Simulation summary

Compound & Space group & Functional & Remark & Calculated band gap [eV] & experiment \\
\hline
C16H17NO3S & P-1 & DFT-HSE06 & - & 3.86 & - \\
Ba4 Br3 Ge1 & P2/c & DFT-HSE06 & - & 0.00 & - \\
CuPt-ordered InGaP$_{2}$ & R3m & DFT-HSE06 & - & 1.49 & band gap 1.85 eV (CuPt-ordered, 298 K, ordered alloy, smallest gap observed) \\
Ga4 Ir3 Sr2 Zn1 & P$\bar{4}$m2 & DFT-r2SCAN & - & 0.00 & - \\
Ho1 Pm2 Rb3 Te6 & C2/m & DFT-HSE06 & 4f levels left out & 1.91 & - \\
orthorhombic Y(CO$_{3}$)(OH) & - & DFT-HSE06 & - & 7.26 & - \\
Nb1 Ni3 O16 P4 & Pm & DFT-HSE06 & - & 0.15 & - \\
C22H40N4 & P-1 & DFT-HSE06 & - & 2.72 & - \\
Co1 N1 Pd1 Sr2 & P4/mmm & DFT-HSE06 & - & 0.00 & - \\
Bi1 Ni1 O4 & I4$_{1}$md & DFT-HSE06 & - & 1.00 & - \\
As4 Ga4 Hg1 Se1 & R3m & GW (G0W0@r2SCAN) & - & 0.99 & - \\
Bi9I2 & P21/m & r2SCAN+rVV10 & - & 0.00 & - \\
Ba1 Gd2 O5 Zn1 & Pnma & DFT-HSE06 & - & 4.57 & - \\
LiBa2AlGe2 & Ibam & DFT-HSE06 & - & 0.00 & - \\
Cs4 F10 Np1 & I4/m & DFT-HSE06 & - & 1.70 & - \\
ilmenite-type lithium metaarsenate & R$\bar{3}$ & DFT-HSE06 & - & 5.85 & - \\
C$_{11}$H$_{13}$FN$_{2}$O$_{5}$ & P$\bar{1}$ & DFT-HSE06 & - & 4.43 & - \\
Al2 O1 Ti6 & Fm$\bar{3}$m & DFT-r2SCAN & - & 0.00 & - \\
Fe1 Ru2 Sn1 & Fm$\bar{3}$m & DFT-HSE06 & - & 0.00 & - \\
Al4 Mg1 Pd3 Y2 & P$\bar{4}$m2 & DFT-r2SCAN & - & 0.00 & - \\
Mg9 Pd4 Sc11 & Cmmm & DFT-r2SCAN & - & 0.00 & - \\
Zr3Co6Si5 & Pmmn & DFT-r2SCAN & - & 0.00 & - \\
CaHfSb2 & R3m & DFT-HSE06 & - & 0.00 & - \\
Ba2 Cu2 Nb1 Nd1 O8 & P4/mmm & DFT-HSE06 & 4f levels left out & 2.30 & - \\